Compound  Space group  Method  Resistivity due to phonon scattering at 77 K, calculated with Ziman's formula [μΩ cm]
tetragonal In₄SbTe₃  No. 139  the Boltzmann equation for a metal (r2SCAN, scaled by Ziman's formula, with PBEsol's spin-orbit correction)  4.16